DFT results

compound, space group, system, functional, remark, result, measured
Pd6SiSb2, P-62m, (10-10) surface, r2SCAN meta-GGA, -, surface energy 0.84 J/m2, -
Na4CdP2, Cc, -, r2SCAN meta-GGA, -, density 2.98 g/cm³; energy above competing phases 15 meV/atom; cohesive energy 2.18 eV/atom, -
orthorhombic ScNiBeB, Cmcm, -, "a learned potential, on a structure that the potential relaxed and DFT didn't", -, "volume by a learned potential, on a structure that it relaxed and DFT didn't 11.27 Å³ per atom; formation energy by a learned potential, on a structure that it relaxed and DFT didn't -0.423 eV per atom; energy above rivals by a learned potential, on a structure that it relaxed and DFT didn't 183 meV per atom", -
rhombohedral Ge2TeI2, R-3m, -, r²SCAN+D4, -, formation energy -0.17 eV/atom, -
triclinic Sr3Ga3N5, P-1, (-111) face, r2SCAN meta-GGA, -, surface energy 0.98 J/m2, -
rhombohedral Zn2Pt3O8, R-3m, temperature: 300, "Boltzmann equation in PET-MAD, on a structure that the potential relaxed and DFT didn't", -, "mean lattice thermal conductivity at 300 K by the Boltzmann equation in a learned potential 23.43 W/(m K); lattice thermal conductivity in its best direction at 300 K by the Boltzmann equation in a learned potential 31.78 W/(m K); lattice thermal conductivity in its worst direction at 300 K by the Boltzmann equation in a learned potential 6.75 W/(m K); ratio of the best direction's lattice thermal conductivity to the worst's at 300 K by the Boltzmann equation in a learned potential 4.71; mean lattice thermal conductivity with one isotope of each element at 300 K by the Boltzmann equation in a learned potential 23.88 W/(m K); mean width of the phonons, as a share of their frequency, at 300 K by the Boltzmann equation in a learned potential 1.19 %", -
VMn2Co3Ge2P, Amm2, -, r2SCAN meta-GGA, -, bulk modulus 166 GPa, -
monoclinic CsTaI6, C2/c, -, r²SCAN+rVV10, -, shear modulus 8 GPa; Young's modulus 21 GPa, -
trigonal Sc2SnSe6, P-31m, -, r²SCAN+rVV10, -, volume 24.8 Å³/atom, -
rhombohedral TiSnO3, R3m, -, r2SCAN meta-GGA, -, computed least direct gap 2.03 eV, -
Ag2Cr3Hf4Si3O24, Pnc2, -, HSE06 hybrid DFT, -, computed band gap 2.76 eV, -
cubic Sm2RhAg, Fm-3m, -, r2SCAN meta-GGA, 4f moments left out, magnetic moment 0.00 μB/atom, -
tetragonal Si12C13P, I-4, -, r2SCAN meta-GGA, -, density 3.27 g/cm³; energy above competing phases 44 meV/atom; cohesive energy 6.32 eV/atom; states at Fermi level 0.07 per eV per atom, -
LiGaS2, I-42d, -, "Meep, on r²SCAN with the gap of HSE06", -, wire-grid extinction ratio at 193 nm 38.7 dB; wire-grid transmittance at 193 nm 18 %, -
rhombohedral Li3Ru4O8, R3m, -, r2SCAN meta-GGA, -, density 6.26 g/cm³; cohesive energy 4.85 eV/atom; states at Fermi level 0.228 per eV per atom, -
trigonal silicon carbide, P-3m1, -, "Meep, on r²SCAN with the gap of HSE06", -, efficiency of a flat lens's zone at 532 nm 68 %, -
orthorhombic WPtP, Pnma, (001) face, DFT (PBEsol), -, surface energy 1.50 J/m2, -
Ba2SnSbN, R3m, (11-20) surface, r²SCAN+rVV10, -, ionization potential 3.25 eV, -
tetragonal In2ThO4, P4/mmm, temperature: 300, r2SCAN meta-GGA, -, lattice thermal conductivity along c at 300 K by the Boltzmann equation in r2SCAN 9.75 W/(m K), -
rhombohedral LiMoO2, R-3m, -, "r²SCAN+U, at 300 K with vibrations", -, volume at 300 K with vibrations by r2SCAN+U 10.36 Å³ per atom, -
rhombohedral CaMgSn2Sb4, R-3m, -, r²SCAN+rVV10, -, density 5.73 g/cm³; energy above competing phases 188 meV/atom; cohesive energy 3.01 eV/atom; states at Fermi level 0.62 per eV per atom, -
rhombohedral BiGa2Te2, R3m, -, HSE06+D3, -, magnetic moment 0.00 μB/atom, -
tetragonal La2Mg, I4/mmm, -, r2SCAN meta-GGA, -, magnetic moment 0.26 μB/atom, -
tetragonal BeZnSnGeAs4, I-4, (100) face, r2SCAN meta-GGA, -, surface energy 0.92 J/m2, -
La3Al2O7, I4/mmm, (102) surface, r²SCAN+rVV10, -, surface energy 1.60 J/m2, -
beta-Ga2O3, C2/m, -, derived from HSE06 and from r²SCAN's bands fitted to HSE06's (with spin-orbit coupling), -, computed band gap with spin-orbit coupling 4.18 eV, band gap 4.8 eV
rhombohedral LuCuO2, R-3m, -, DD-r²SCANH with spin-orbit coupling, -, excess of the least direct gap over the band gap by DD-r2SCANH 0.13 eV, -
BaTiWO6, Pmc21, -, r²SCAN+rVV10, -, formation energy -3.02 eV/atom, -
Cd2GaF7, P21/c, -, DD-r²SCANH with spin-orbit coupling, -, excess of the least direct gap over the band gap by DD-r2SCANH 0.02 eV, -
rhombohedral Li2Lu2Y4N7, R-3m, -, r2SCAN meta-GGA, -, shear modulus 107 GPa; Young's modulus 259 GPa, -
monoclinic YWN3, C2/c, (110) face, r2SCAN meta-GGA, -, surface energy 1.10 J/m2, -
orthorhombic ZrPo2Te3, Cmcm, -, HSE06 with spin-orbit coupling, -, band gap by HSE06 with spin-orbit coupling 0.14 eV; topological band gap by HSE06 0.14 eV, -